First-principles data

[r²SCAN shifted to the HSE06 gap] Tl(HF)2(AsF6) [C2/m]: n_∞ = 1.47, ε_inf = 2.16, index of refraction at 589 nm = 1.48, Δn (long-wavelength limit) = 0.041, birefringence Δn at 589 nm = 0.042, Abbe's number = 55
[r²SCAN] Mg2Au6Al [P4_2/mnm]: orbital-resolved DOS at E_F for Au 5d (eV⁻¹ per Au atom) = 0.051, orbital-resolved DOS at E_F for Al 3p (eV⁻¹ per Al atom) = 0.32
[r²SCAN] Y11Ni4In9 [Cmmm]: average volume per atom = 23.6 Å³/atom
[r²SCAN+rVV10 shifted to the HSE06 gap] C15H12BrNO [P2_1]: n_∞ = 2.00, ε_inf = 4.01, index of refraction at 589 nm = 2.26, Δn (long-wavelength limit) = 0.462, birefringence Δn at 589 nm = 0.811, threshold energy for direct absorption of 1 per micrometer = 2.62 eV
[r²SCAN+rVV10] KTlIn2Cl4 [P2/m]: ΔE(VB1–VB2) = 0.96 eV
[r²SCAN shifted to the HSE06 gap] Na2Mg2WO6 [C2/m]: refractive index approximately perpendicular to (001) at a wavelength of 589 nm = 1.85, RI at 589 nm (vibration direction 3° from a) = 1.94, refractive index at 589 nm for light polarized along b = 1.96
[r²SCAN] La2C2O [C2/c]: occupation n_2p per O atom = 4.8, oxygen 2p band centre (filled states only, Fermi level at zero) = -4.19 eV
[r²SCAN] inverse spinel nickel indium sulfide [Imma]: K/G = 2.48, longitudinal acoustic velocity = 5.16 km/s, S-wave velocity V_S = 2.64 km/s, Debye-averaged speed of sound = 2.96 km/s, Debye temperature = 320 K, amorphous limit of the lattice thermal conductivity = 0.77 W/m·K